First-principles data

Compound, Symmetry, System, measured, Functional, Result
α-ThSi2-type LaGe2, -, -, "density 7.059 g/cm³ (α-ThSi2 type, pycnometric), a = 4.321, c = 14.209 Å (α-ThSi2 type)", DFT (PBE), density 6.458 g/cm³; mean distance to the nearest neighbour 2.803 Å; lattice constant a 4.303 Å; lattice constant c 15.78 Å; mean distance from Ge to its 3 nearest neighbours 2.559 Å
CuAu-ordered Ga2AsSb, P-4m2, -, -, DFT (PBE), density 5.201 g/cm³; mean distance to the nearest neighbour 2.565 Å; lattice constant a 4.235 Å; lattice constant c 5.983 Å; mean distance from As to its 4 nearest neighbours 2.535 Å
MoVTeSSe2, #156, 1/1 superlattice, -, rev-vdW-DF2, density 6.199 g/cm³; mean distance to the nearest neighbour 2.505 Å; lattice constant a 3.327 Å; lattice constant c 12.98 Å; mean distance from S to its 3 nearest neighbours 2.438 Å; mean distance from Te to its 3 nearest neighbours 2.688 Å
TaNbCN, #25, 1/1 superlattice, -, r2SCAN meta-GGA, density 11.15 g/cm³; mean distance to the nearest neighbour 2.235 Å; lattice constant a 2.999 Å; lattice constant b 5.731 Å; lattice constant c 5.196 Å; mean distance from N to its 6 nearest neighbours 2.259 Å
CoCu, #123, 1/1 superlattice, -, DFT (PBE), density 8.844 g/cm³; mean distance to the nearest neighbour 2.464 Å; lattice constant a 2.464 Å; lattice constant c 3.789 Å; mean distance from Cu to its 12 nearest neighbours 2.537 Å; mean distance from Co to its 12 nearest neighbours 2.537 Å
ZrTi2VSi2Ge2, #47, 2/2 superlattice, -, DFT (PBEsol), density 5.983 g/cm³; mean distance to the nearest neighbour 2.578 Å; lattice constant a 3.621 Å; lattice constant b 4.440 Å; lattice constant c 15.17 Å; mean distance from Si to its 12 nearest neighbours 2.783 Å
PtAu, #129, 2/2 superlattice, -, DFT (PBE), density 19.46 g/cm³; mean distance to the nearest neighbour 2.821 Å; lattice constant a 2.842 Å; lattice constant c 8.282 Å; mean distance from Pt to its 12 nearest neighbours 2.844 Å; mean distance from Au to its 12 nearest neighbours 2.899 Å
Mg2Pt2TlHgSi2, #156, 2/2 superlattice, -, DFT (PBE), density 8.967 g/cm³; mean distance to the nearest neighbour 2.675 Å; lattice constant a 4.198 Å; lattice constant c 21.83 Å; mean distance from Hg to its 11 nearest neighbours 2.960 Å; mean distance from Tl to its 11 nearest neighbours 3.434 Å
ordered W0.5Mo0.5S2, #187, -, -, PBE+D3(BJ), density 6.513 g/cm³; mean distance to the nearest neighbour 2.403 Å; lattice constant a 3.151 Å; lattice constant c 12.10 Å; mean distance from S to its 3 nearest neighbours 2.403 Å
SnMgSiGeN4, Cm, 1 + 1 superlattice, -, r2SCAN meta-GGA, density 4.921 g/cm³; mean distance to the nearest neighbour 1.846 Å; lattice constant a 8.780 Å; lattice constant b 5.490 Å; lattice constant c 5.017 Å; β of the conventional cell 123.2 °
Co3Ag, P63/mmc, -, -, DFT (PBE), density 9.328 g/cm³; mean distance to the nearest neighbour 2.503 Å; lattice constant a 5.281 Å; lattice constant c 4.197 Å; mean distance from Ag to its 12 nearest neighbours 2.650 Å
Na2O, Pn-3m, -, Na2O (Fm-3m): density 2.36 g/cm³, r2SCAN meta-GGA, density 1.660 g/cm³; mean distance to the nearest neighbour 2.159 Å; lattice constant a 4.987 Å; mean distance from Na to its 2 nearest neighbours 2.159 Å
Ag2CoSn, Pm, -, -, DFT (PBEsol), density 9.964 g/cm³; mean distance to the nearest neighbour 2.644 Å; lattice constant a 4.918 Å; lattice constant b 4.570 Å; lattice constant c 5.834 Å; β of the conventional cell 90.42 °
CuAu-ordered Al0.5Ga0.5As, #115, -, -, DFT (PBEsol), density 4.486 g/cm³; mean distance to the nearest neighbour 2.456 Å; lattice constant a 4.014 Å; lattice constant c 5.664 Å; mean distance from Al to its 4 nearest neighbours 2.456 Å
Ir2Au3, #71, -, -, DFT (PBEsol), density 20.50 g/cm³; mean distance to the nearest neighbour 2.716 Å; lattice constant a 2.785 Å; lattice constant b 4.057 Å; lattice constant c 13.98 Å; mean distance from Au to its 12 nearest neighbours 2.823 Å
In2GaAsPSb, #7, 2/2 superlattice, -, DFT (PBEsol), density 5.321 g/cm³; mean distance to the nearest neighbour 2.536 Å; lattice constant a 10.51 Å; lattice constant b 8.516 Å; lattice constant c 7.353 Å; β of the conventional cell 90.11 °
ordered Hf0.25Ti0.25Zr0.5N, #25, 1/1 superlattice, -, DFT (PBEsol), density 8.691 g/cm³; mean distance to the nearest neighbour 2.213 Å; lattice constant a 3.099 Å; lattice constant b 5.350 Å; lattice constant c 5.358 Å; mean distance from Hf to its 6 nearest neighbours 2.219 Å
TaSnC2, #156, 2/2 superlattice, -, DFT (PBEsol), density 9.049 g/cm³; mean distance to the nearest neighbour 2.112 Å; lattice constant a 3.466 Å; lattice constant c 11.42 Å; mean distance from Ta to its 4 nearest neighbours 2.100 Å; mean distance from Sn to its 4 nearest neighbours 2.159 Å
PtPdSiGe, #7, 2/2 superlattice, -, DFT (PBE), density 10.43 g/cm³; mean distance to the nearest neighbour 2.472 Å; lattice constant a 7.251 Å; lattice constant b 6.188 Å; lattice constant c 5.712 Å; β of the conventional cell 90.02 °
SnGeSi6, P3m1, 2 + 2 superlattice, -, DFT (PBEsol), density 3.412 g/cm³; mean distance to the nearest neighbour 2.391 Å; lattice constant a 3.936 Å; lattice constant c 26.11 Å; mean distance from Sn to its 4 nearest neighbours 2.524 Å; mean distance from Ge to its 4 nearest neighbours 2.411 Å
ordered Cs0.5Rb0.5O, #59, 3/3 superlattice, -, DFT (PBEsol), density 4.421 g/cm³; mean distance to the nearest neighbour 2.177 Å; lattice constant a 4.229 Å; lattice constant b 6.158 Å; lattice constant c 21.67 Å; mean distance from Rb to its 6 nearest neighbours 2.842 Å
ordered In0.5Al0.25Ga0.25N, #82, 1/1 superlattice, -, DFT (PBE), density 5.922 g/cm³; mean distance to the nearest neighbour 1.988 Å; lattice constant a 4.783 Å; lattice constant c 9.374 Å; mean distance from Al to its 4 nearest neighbours 1.912 Å; mean distance from Ga to its 4 nearest neighbours 1.981 Å
TiNbRu4Al2, P4/mmm, 2 + 2 superlattice, -, DFT (PBE), density 8.579 g/cm³; mean distance to the nearest neighbour 2.642 Å; lattice constant a 3.087 Å; lattice constant c 24.33 Å; mean distance from Nb to its 8 nearest neighbours 2.684 Å; mean distance from Ti to its 8 nearest neighbours 2.666 Å
ordered In0.25Ga0.25Al0.5N, #6, 1/1 superlattice, -, DFT (PBEsol), density 5.165 g/cm³; mean distance to the nearest neighbour 1.923 Å; lattice constant a 5.241 Å; lattice constant b 3.221 Å; lattice constant c 5.610 Å; β of the conventional cell 90.35 °